Calculated properties

* monoclinic Ti4Nb2In [C2/m, monoclinic]: r2SCAN nearest neighbours (Nb–Nb) 2.82 Å, nearest neighbours (Ti–Nb) 2.83 Å, nearest neighbours (Ti–Ti) 2.84 Å, nearest neighbours (In–In) 2.87 Å
* monoclinic Rh4Sn3Te [Pm, monoclinic]: r2SCAN nearest neighbours (Rh–Te) 2.59 Å, nearest neighbours (Rh–Sn) 2.62 Å
* monoclinic TiPdAu6 [C2/m, monoclinic]: r2SCAN nearest neighbours (Au–Au) 2.83 Å, nearest neighbours (Ti–Au) 2.84 Å, nearest neighbours (Pd–Au) 2.87 Å
* orthorhombic AgGa4 [Imma, orthorhombic]: r2SCAN nearest neighbours (Ga–Ga) 2.71 Å, nearest neighbours (Ag–Ga) 2.75 Å
* monoclinic Rb2YBiSe4 [P2/m, monoclinic]: r²SCAN+rVV10 nearest neighbours (Y–Se) 2.89 Å, nearest neighbours (Bi–Se) 2.95 Å, nearest neighbours (Rb–Se) 3.38 Å
* triclinic ErWO4Br [P-1, triclinic]: r2SCAN nearest neighbours (W–O) 1.76 Å, nearest neighbours (Er–O) 2.21 Å, nearest neighbours (Er–Br) 2.87 Å
* Zr5Bi3S [P63/mcm]: r2SCAN nearest neighbours (Zr–S) 2.62 Å, nearest neighbours (Zr–Bi) 3.00 Å
* trigonal CsHgAl2I8 [P-3, trigonal]: r²SCAN+rVV10 nearest neighbours (Al–I) 2.54 Å, nearest neighbours (Hg–I) 3.24 Å, nearest neighbours (Cs–I) 4.25 Å
* tetragonal CrFe4Rh5 [P4/mmm, tetragonal]: r2SCAN nearest neighbours (Fe–Rh) 2.57 Å, nearest neighbours (Cr–Rh) 2.63 Å
* triclinic C13H14F2N6O2 [P-1, triclinic]: r²SCAN+rVV10 nearest neighbours (H–O) 0.99 Å, nearest neighbours (C–H) 1.08 Å, nearest neighbours (C–N) 1.32 Å, nearest neighbours (C–F) 1.34 Å, nearest neighbours (C–C) 1.38 Å, nearest neighbours (C–O) 1.40 Å
* Ba2BiAs [Cmcm]: r²SCAN+rVV10 nearest neighbours (Bi–As) 2.81 Å, nearest neighbours (Ba–As) 3.35 Å
* orthorhombic YbAuSn [Imm2, orthorhombic]: r2SCAN nearest neighbours (Au–Sn) 2.73 Å, nearest neighbours (Yb–Au) 3.11 Å, nearest neighbours (Yb–Sn) 3.11 Å
* rhombohedral Zr2PTe [R3m, rhombohedral]: r2SCAN nearest neighbours (Zr–P) 2.58 Å, nearest neighbours (Zr–Te) 2.99 Å
* tetragonal SrCa4Ag5 [P4/mmm, tetragonal]: r2SCAN nearest neighbours (Ca–Ag) 3.16 Å, nearest neighbours (Sr–Ag) 3.37 Å
* orthorhombic BaSm2NiO5 [Immm, orthorhombic]: r²SCAN+U nearest neighbours (Ni–O) 1.90 Å, nearest neighbours (Sm–O) 2.32 Å, nearest neighbours (Ba–O) 2.93 Å
* monoclinic Ba2CuFe2F14 [C2/c, monoclinic]: r²SCAN+U nearest neighbours (Fe–F) 1.79 Å, nearest neighbours (Cu–F) 1.86 Å, nearest neighbours (Ba–F) 2.59 Å